compound	space group	method	calculated band gap Eg [eV]
AgTeBr	P2_1/m, #11	HSE06	0.7